Formula  Symmetry  System  Theory  Remark  Result
Pd<sub>2</sub>AuCu<sub>2</sub>  -  slab model of the (001) surface, film thickness ca. 9 Å, Miller indices {110} referred to the underlying tetragonal lattice  DFT (PBEsol)  -  near-Fermi-level density of states (DOS, window half-width ≈ 0.2 eV) 0.489 states/eV per atom
AuAg  Pmma  -  HSEsol  -  near-Fermi-level density of states (DOS, window half-width ≈ 0.2 eV) 0.212 states/eV per atom; mean carrier speed at the Fermi energy 14.36 10⁵ m/s
CsCl-type TiRu  -  (110) facet, thickness t = 8.6 Å  DFT (r2SCAN)  -  near-Fermi-level density of states (DOS, window half-width ≈ 0.2 eV) 0.631 states/eV per atom
SrRhGa  P4/nmm  (100) facet, thickness t = 13.1 Å  DFT (PBEsol)  doubtful  near-Fermi-level density of states (DOS, window half-width ≈ 0.2 eV) 0.630 states/eV per atom
MoIr<sub>3</sub>Al<sub>2</sub>  P4/mmm  (110) facet, thickness t = 4.1 Å  vdW-DF3-opt1  doubtful  near-Fermi-level density of states (DOS, window half-width ≈ 0.2 eV) 1.001 states/eV per atom
In<sub>3</sub>B<sub>2</sub>PAs<sub>4</sub>  Imm2  (100) facet, thickness t = 7.6 Å  DFT (r2SCAN)  -  near-Fermi-level density of states (DOS, window half-width ≈ 0.2 eV) 0.099 states/eV per atom
WRu<sub>2</sub>Si  P4/mmm  (110) facet, thickness t = 4.0 Å  HSEsol+SOC  -  near-Fermi-level density of states (DOS, window half-width ≈ 0.2 eV) 0.834 states/eV per atom
SrIrIn2  -  (001) film, about 8 Å thick  DFT (PBEsol)  doubtful  near-Fermi-level density of states (DOS, window half-width ≈ 0.2 eV) 0.569 states/eV per atom
Pd<sub>4</sub>Au<sub>5</sub>  -  slab model of the (100) surface, thickness ≈ 8 Å, indexed as {110} in the underlying cubic cell, Cu substituted for the outermost Au  DFT (PBEsol)  -  near-Fermi-level density of states (DOS, window half-width ≈ 0.2 eV) 0.832 states/eV per atom
SrIrCuZn  R3m  (11-20) facet, thickness t = 4.3 Å  DFT (PBEsol)  -  near-Fermi-level density of states (DOS, window half-width ≈ 0.2 eV) 0.530 states/eV per atom
Y<sub>2</sub>MnGa<sub>3</sub>  P6<sub>3</sub>/mmc  (10-10) facet, thickness t = 9.5 Å  hybrid DFT (HSE06)  -  near-Fermi-level density of states (DOS, window half-width ≈ 0.2 eV) 0.280 states/eV per atom; spin polarization near the Fermi level 28.80 %; largest atomic spin magnetic moment 4.201 Bohr magnetons
BaRh<sub>2</sub>Sb  R-3m  (11-20) facet, thickness t = 6.7 Å  hybrid DFT (HSE06)  -  near-Fermi-level density of states (DOS, window half-width ≈ 0.2 eV) 0.313 states/eV per atom
PtV2Se6  C2/m  sheet, 1 layer  DFT (r2SCAN)  -  near-Fermi-level density of states (DOS, window half-width ≈ 0.2 eV) 0.277 states/eV per atom; spin polarization near the Fermi level 50.48 %; largest atomic spin magnetic moment 1.358 Bohr magnetons
HfVGa  -  slab model of the (100) surface, thickness ≈ 9 Å, indices referred to the ordered cell, Al substituted for the outermost Ga  HSE12s  -  near-Fermi-level density of states (DOS, window half-width ≈ 0.2 eV) 0.675 states/eV per atom
Y<sub>3</sub>Zn<sub>2</sub>Ga  -  slab model of the (110) surface, thickness ~8 Å, Sn replacing the outermost Ga atoms  mBEEF  -  near-Fermi-level density of states (DOS, window half-width ≈ 0.2 eV) 0.753 states/eV per atom
LuCu<sub>2</sub>Si<sub>2</sub>  I4/mmm  (100) facet, thickness t = 7.7 Å  r2SCAN-L  doubtful  near-Fermi-level density of states (DOS, window half-width ≈ 0.2 eV) 0.455 states/eV per atom
BaAg<sub>2</sub>GaGe  P4/nmm  -  DFT (r2SCAN)  doubtful  near-Fermi-level density of states (DOS, window half-width ≈ 0.2 eV) 0.469 states/eV per atom
TaSn2  Fddd  (100) surface, 5.6 Å film  hybrid DFT (HSE06)  -  near-Fermi-level density of states (DOS, window half-width ≈ 0.2 eV) 0.473 states/eV per atom
inverse Heusler Mn<sub>2</sub>CoSb  -  (110) facet, thickness t = 8.3 Å  hybrid DFT (HSE06)  -  near-Fermi-level density of states (DOS, window half-width ≈ 0.2 eV) 0.238 states/eV per atom; spin polarization near the Fermi level -4.21 %; largest atomic spin magnetic moment 4.055 Bohr magnetons
PtSbSe  P213  (001) surface, 6.3 Å film  SOGGA  -  near-Fermi-level density of states (DOS, window half-width ≈ 0.2 eV) 0.719 states/eV per atom
ThRh<sub>2</sub>B<sub>2</sub>C  I4/mmm  -  DFT (PBEsol)  -  near-Fermi-level density of states (DOS, window half-width ≈ 0.2 eV) 0.194 states/eV per atom; polycrystalline shear modulus in the Voigt-Reuss-Hill approximation 72.67 GPa; modulus of elasticity (Hill average) 197.8 GPa; elastic modulus C<sub>11</sub> 343.6 GPa; elastic modulus C<sub>12</sub> 191.9 GPa; elastic modulus C<sub>13</sub> 175.3 GPa
NbMoPt4  Pmmm  (110) surface, 9.1 Å film  DFT (r2SCAN)  -  near-Fermi-level density of states (DOS, window half-width ≈ 0.2 eV) 0.768 states/eV per atom
Sr2Ag  Pnma  (001) surface, 11.1 Å film  rev-vdW-DF2  -  near-Fermi-level density of states (DOS, window half-width ≈ 0.2 eV) 0.587 states/eV per atom
SrSc<sub>4</sub>Ni<sub>5</sub>  P4/mmm  (110) facet, thickness t = 4.5 Å  WC  -  near-Fermi-level density of states (DOS, window half-width ≈ 0.2 eV) 0.752 states/eV per atom
V<sub>7</sub>Pt  I4/mmm  (100) facet, thickness t = 8.4 Å  TASK  -  near-Fermi-level density of states (DOS, window half-width ≈ 0.2 eV) 0.940 states/eV per atom
HfZrSn  P4/nmm  (100) facet, thickness t = 10.2 Å  DFT (LDA)  -  near-Fermi-level density of states (DOS, window half-width ≈ 0.2 eV) 1.216 states/eV per atom
Sr2Ni4GeSi  P-3m1  -  WC  -  near-Fermi-level density of states (DOS, window half-width ≈ 0.2 eV) 0.621 states/eV per atom
Y<sub>4</sub>SiSe<sub>3</sub>  I4/mmm  (100) facet, thickness t = 14.3 Å  SG4  -  near-Fermi-level density of states (DOS, window half-width ≈ 0.2 eV) 0.393 states/eV per atom
HfTaCN  R-3m  (11-20) facet, thickness t = 4.8 Å  DFT (PBEsol)  doubtful  near-Fermi-level density of states (DOS, window half-width ≈ 0.2 eV) 0.541 states/eV per atom
MgHf2Ir3  P4/mmm  (101) surface, 15.0 Å film  r2SCAN+SOC  -  near-Fermi-level density of states (DOS, window half-width ≈ 0.2 eV) 0.403 states/eV per atom
Sn3AsTe2  C2/m  (001) surface, 13.1 Å film  DFT (LDA)  -  near-Fermi-level density of states (DOS, window half-width ≈ 0.2 eV) 0.430 states/eV per atom
LaRh<sub>2</sub>  P6<sub>3</sub>/mmc  (10-10) facet, thickness t = 9.3 Å  rev-vdW-DF2  -  near-Fermi-level density of states (DOS, window half-width ≈ 0.2 eV) 0.953 states/eV per atom